Computed values

formula  space group  system  method  remark  result
Ni  Fm-3m  vacancy of Ni  RPBE  this method missed its lab check  relaxation volume -3.8 Å³; slope of the formation energy with tensile biaxial strain in the (111) plane 61 meV/%; slope of the formation energy with tensile strain under uniaxial stress along [100] 12 meV/%
otherwise H-covered Si(110)  -  reaction GeH4(g) → GeH3* + H* (dissociative adsorption; GeH3 goes to the Si atom and H to the Ge atom) at two bonded surface atoms (bare Si and bare Ge), 1.25 nm² cell  HSE06-D3(BJ)//r2SCAN+rVV10  not checked against measurements; one fragment hasn't reached its own site; other bonds change too  reaction energy (from the separated reactants to the product) -0.88 eV
CaPd2Si2  I4/mmm  geometry optimized at the r²SCAN level  DFT (r2SCAN)  -  ballistic conductance per area (across the (001) plane) 0.619 ×10¹⁵ S/m²; ballistic conductance per area (across the (100) plane) 0.680 ×10¹⁵ S/m²; ballistic conductance per area (across the (110) plane) 0.665 ×10¹⁵ S/m²; ballistic conductance per area (across the (101) plane) 0.682 ×10¹⁵ S/m²; ballistic conductance per area (across the (111) plane) 0.678 ×10¹⁵ S/m²
W at the Σ5 (210)[001] symmetric tilt grain boundary in bcc Mo  -  taking the place of molybdenum atoms, 1.13 solute atoms per square nanometre  DFT (r2SCAN)  the solute's site lies off the boundary plane  shortest W-Mo distance 2.71 Å; Bader charge of the W solute -0.15 e; expansion normal to the boundary, relative to the clean one 0.00 Å
bare W(110)  -  reaction Ru(tmm)(CO)3 → C7H5O3Ru* + H* (by C-H scission; Ru(tmm)(CO)3 = tricarbonyl(trimethylenemethane)ruthenium), 1.13 nm² cell  rev-vdW-DF2//r2SCAN+rVV10  r2SCAN+rVV10 missed its lab check on barriers  transition-state energy (relative to the separated reactants) -5.00 eV
α-cristobalite SiO2(101) with 4.9 single silanols per nm²  -  etch step (*O)2SiF2 + HF(g) + HF(g) → (*O)SiF3 + *OH + HF(g) (HF breaking the Si-O back bond, with a second HF as the proton's relay; once the site has reacted with 1 HF), 1.63 nm² cell  transition-state theory on rev-vdW-DF2//r2SCAN+rVV10  r2SCAN+rVV10 missed its lab check on barriers; a higher saddle may lie on the way  log10 of the rate constant of crossing the barrier in s⁻¹ (from the adsorbed state, 25 °C) -12.1; log10 of the rate constant of crossing the barrier in s⁻¹ (from the adsorbed state, 250 °C) -2.0; log10 of the rate constant of crossing the barrier in s⁻¹ (from the adsorbed state, 600 °C) 3.3
amorphous In-Ga-Zn-O (In:Ga:Zn = 1:1:2)  -  13 O atoms (those within 4 Å of the defect) at an O vacancy holding one H (charge -1; as H on metal; the missing O was bonded to 1 In, 1 Ga and 2 Zn; nearest metals Zn at 1.9 Å, Zn at 1.9 Å, In at 2.5 Å, Ga at 2.9 Å and In at 3.4 Å)  DFT (r2SCAN)  not checked against measurements; a learned potential made the glass; it may ionize in a larger cell; metals trap two of the electrons, and in HSE06 such forms are almost never as stable as charge +1; includes a lasting rearrangement of the glass; without the cell's charged background, about 0.2 eV higher per unit of positive charge  mean initial-state O 1s binding-energy shift (relative to the same atoms without the defect) 0.11 eV
gaseous Ge(SiCl3)Cl3  -  name: trichloro(trichlorosilyl)germane  ωB97M-V//ωB97X-D3(BJ)  -  change in the cation's energy on relaxing from the neutral's geometry -0.73 eV; change in the anion's energy on relaxing from the neutral's geometry -1.48 eV
a free-standing (0001) film of 4 cation layers cut from α (corundum, R-3c) Al2O3  -  indexed on a 4.8 × 4.8 × 13.0 Å cell, bare  HSE06 on r2SCAN+rVV10 geometries  not checked against measurements  surface energy (mean of both faces) 1.75 J/m2; energy relative to the bulk α (corundum, R-3c) phase 532.0 meV per cation; magnitude of the difference between its faces' vacuum levels 0.00 eV
pristine am-InGaZnO4 surface  -  Al atom (bonded to 3 C, and to O of the surface) of intact adsorbed AlEt3, at a coverage of 0.86/nm²  r2SCAN+rVV10  one small patch, and a learned potential made the glass; at best metastable, as a reacted form is lower  shortest bond length Al-C 1.95 Å; longest bond length Al-C 2.28 Å; bond length Al-O (to the surface) 1.82 Å; height above the adsorbate-free surface's top heavy atom 0.2 Å
gas-phase dissociation GeF(dmamp) → Ge(dmamp) + F  -  dmamp: 1-dimethylamino-2-methyl-2-propoxo  PBE0-D3(BJ)//ωB97X-D3(BJ)  not checked against measurements  bond dissociation energy at 0 K 5.54 eV
Si DB with Si_2O backbonding near the SiO2/Si(001) interface  -  1.2 Å into the Si from interface 1, total charge -1, reaction: Si-H → bare Si + H in a nearby bond  HISS + transition-state theory with a kT/h prefactor  one path at one site in one model; a carrier stays in the bands, so the reacting atoms have another charge; the same calculation in HSE06 missed its lab check  log10 of the zero-point-corrected forward rate per second (at 125 °C) -26.4; log10 of the zero-point-corrected forward rate per second (at 400 °C) -10.1; log10 of the zero-point-corrected reverse rate per second (at 125 °C) 5.9; log10 of the zero-point-corrected reverse rate per second (at 400 °C) 9.0
O vacancy in the vicinity of the a-InGa3Zn2O8/a-Al2O3 interface  -  2.0 Å into the amorphous Al2O3 from interface 1, total charge +1, reaction: H in the O vacancy → the vacancy + H on a nearby anion  hybrid DFT (HSE06)  one path at one site in one model; the products have a lower arrangement; not checked against measurements  reverse barrier 0.95 eV; reaction energy (final less initial state) 1.44 eV
CH3_ads on rhodium (111)  -  -  rev-vdW-DF2  this method missed its lab check  adsorption energy (negative if bound) -2.13 eV; formation energy (against CH4(g) and H2(g)) 0.33 eV
Cl_Ni in the outermost plane of δ-Ni2Si(100) (Ni termination)  -  unit cell with b < a < c, Cl leaves the site during geometry optimization  BEEF-vdW on rescaled rev-vdW-DF2 geometries  the same calculation in rev-vdW-DF2 missed its lab check on pure metals; the clean slab may be magnetic; metastable, as the impurity lies lower away from the site  substitution energy (Cl taken from gaseous HCl minus ½ H2, Ni returned to ferromagnetic solid Ni) -0.37 eV
amorphous In-Ga-Zn-O (In:Ga:Zn = 3:1:2)  -  Zn atom (bonded to 4 O at 1.93 to 2.14 Å), defect-free quenched configuration #6  r2SCAN with semicore states  such values missed their lab check; a learned potential made the glass  quadrupole coupling C_Q of ⁶⁷Zn 31.8 MHz
a-In-Ga-O (cation ratio In:Ga = 2:1)  -  O atom (bonded to 4 In; 3.55 Å from the defect) at interstitial H (charge +1; as a hydroxyl; nearest metals In at 2.6 Å, In at 2.6 Å, In at 2.9 Å, In at 3.2 Å and Ga at 3.4 Å)  DFT (r2SCAN)  not checked against measurements; a learned potential made the glass; without the cell's charged background, about 0.2 eV higher per unit of positive charge; with the core hole its sign may differ  initial-state O 1s binding-energy shift (relative to its element's mean in the defect-free film) -0.27 eV; initial-state O 1s binding-energy shift (relative to the same atom without the defect) -0.01 eV
chlorine-terminated Ge(110) surface  -  reaction SiH2Cl2(g) + Cl* → H* + SiHCl3(g) (exchange with a surface group; the two bonds swap partners) at a surface Ge atom, A = 1.36 nm² per surface cell  r2SCAN+rVV10  includes the strain of a crowded layer  zero-point correction to the activation barrier (from the adsorbed state) -0.02 eV; zero-point correction to the transition-state energy (relative to the separated reactants) -0.01 eV; zero-point correction to the adsorption energy before reaction 0.01 eV; zero-point correction to the reaction energy (from the separated reactants to the separated products) -0.01 eV
alpha-Si3N4  P31c  Y on Si's site, on the 6c site with 4 N neighbours at a mean 1.74 Å  hybrid DFT (HSE06)  not checked against measurements  highest stable charge 2 e; lowest stable charge -1 e
gaseous IrBr3  -  name: iridium tribromide  ωB97X-D3(BJ)  -  harmonic wavenumber (mode 1 of 6 in ascending order) 62 cm-1; harmonic wavenumber (mode 2 of 6 in ascending order) 69 cm-1; harmonic wavenumber (mode 3 of 6 in ascending order) 76 cm-1; harmonic wavenumber (mode 4 of 6 in ascending order) 260 cm-1; harmonic wavenumber (mode 5 of 6 in ascending order) 295 cm-1; harmonic wavenumber (mode 6 of 6 in ascending order) 306 cm-1
a-In-Zn-O (cation ratio In:Zn = 1:2)  -  Zn atom (bonded to 4 O; 3.52 Å from the defect) at interstitial H (charge -1; as a hydroxyl; nearest metals Zn at 2.4 Å, Zn at 2.5 Å, In at 2.6 Å, In at 2.6 Å and In at 2.8 Å)  DFT (r2SCAN)  not checked against measurements; a learned potential made the glass; it may ionize in a larger cell; metals trap two of the electrons, and in HSE06 such forms are almost never as stable as charge +1; includes a lasting rearrangement of the glass; without the cell's charged background, about 0.2 eV higher per unit of positive charge; with the core hole its sign may differ  initial-state Zn 1s binding-energy shift (relative to its element's mean in the defect-free film) -0.35 eV; initial-state Zn 1s binding-energy shift (relative to the same atom without the defect) 0.05 eV
gaseous 1-dimethylamino-2-propanol (Hdmap)  -  O atom (bonded to H and C), molecule in isolation  RPBE ΔSCF on r2SCAN+rVV10 geometries  -  core-level O 1s binding energy (from the vacuum level, calibrated to one measured line) 537.79 eV; core-level O 1s binding-energy shift (relative to O bonded to 2 H in gaseous H2O) -2.11 eV
aqueous Ge(SiH3)(OH)2-SiH3 + H3PO4 reaction (Ge–Si cleavage, SiGe cluster model)  -  microsolvated by 3 additional H2O, c(etchant) = 1 mol/L, direct path without an adduct  r2SCAN-D4/SMD//B3LYP-D4  this method missed its lab check; ωB97M-V's barriers for Ge and SiGe are far above those from measured etch rates  Gibbs energy barrier at 25 °C (largest rise from the reactants or any minimum reached first) 146.5 kJ/mol; log10 of the Eyring rate per bond in s⁻¹ (25 °C, 1 mol/L of etchant) -12.9
cubic Y2O3  Ia-3  Ge on Y's site, on the 8a site with 6 O neighbours at a mean 2.28 Å  DFT (r2SCAN)  -  Bader charge of the Ge atom (defect charge +1) 2.43 e; Bader charge of the Ge atom (defect charge -1) 1.29 e
gaseous AlFCl⁺  -  singlet, cation of: chlorofluoroaluminium  ωB97X-D3(BJ)  -  harmonic wavenumber (mode 1 of 4 in ascending order) 168 cm-1; harmonic wavenumber (mode 2 of 4 in ascending order) 170 cm-1; harmonic wavenumber (mode 3 of 4 in ascending order) 546 cm-1; harmonic wavenumber (mode 4 of 4 in ascending order) 1048 cm-1
TaIr  Pmma  relaxed using the r2SCAN functional, b the shortest axis and a the longest  DFT (r2SCAN)  -  ballistic conductance per area (across the (111) plane) 0.955 ×10¹⁵ S/m²
H2S adsorbed on hydroxylated monoclinic ZrO2(-111), with 2.3 terminal OH, 2.3 bridging OH and 2.3 H2O per nm²  -  coverage 0.75 per nm², intact  HSE06-D3//r2SCAN+rVV10  not checked against measurements  adsorption energy (negative if bound) -0.73 eV
CH2CH_ad → CH2C_ad + H_ad on IrSi (011) (Si-terminated, axes b < a < c)  -  -  r2SCAN+rVV10//rev-vdW-DF2  not checked against measurements  reaction energy (each species adsorbed separately) 0.52 eV
pseudomorphic Cu film on the bare Ta-terminated θ-TaN(0001) surface  -  -  RPBE  the same calculation in r2SCAN+rVV10 missed its lab check on wetting  energy per atom to add monolayer 1 from the unstrained bulk metal (negative if it wets) -0.41 eV; energy per atom to add monolayer 2 from the unstrained bulk metal 0.02 eV; energy per atom to add monolayer 3 from the unstrained bulk metal 0.21 eV; change in surface energy from the first monolayer, against the bulk metal -0.89 J/m²; binding energy per atom of the first monolayer against free atoms (positive if bound) 3.45 eV
Zintl phase sodium thallide  -  geometry optimized at the r²SCAN level  LAK + Boltzmann transport with a constant relaxation time  the same calculation in r2SCAN missed its lab check on Hall coefficients for a constant mean free path; the lattice has imaginary phonons at 295 K in one or more functionals  ordinary weak-field Hall coefficient at 295 K (negative if electron-like) -2.25 ×10⁻¹⁰ m³/C
amorphous In-Ga-Zn-O (In:Ga:Zn = 2:1:2)  -  In atom (bonded to 5 O; 3.24 Å from the defect) at an O vacancy (charge 0; the missing O was bonded to 1 In, 1 Ga and 1 Zn; nearest metals Zn at 1.7 Å, In at 1.8 Å, Ga at 2.4 Å, Zn at 2.9 Å and In at 3.2 Å)  HSE06 on r2SCAN geometries  such values missed their lab check, which had only other elements; a learned potential made the glass; the sign means little, as η is near 1  quadrupole coupling C_Q of ¹¹⁵In 167 MHz
bare Ru(0001)  -  C atom (bonded to 2 H and 2 C) of intact adsorbed (2,4-dimethylpentadienyl)(ethylcyclopentadienyl)ruthenium, coverage 0.99 per nm²  r2SCAN ΔSCF on r2SCAN+rVV10 geometries  its lab check passed, but had no case like this; partly dissociated, with a bond stretched by over 18%; the hole is probably overscreened in this small cell; a charge-transfer final state, so the main line may lie higher  core-level C 1s binding energy (from the Fermi level, calibrated to one measured line) 285.41 eV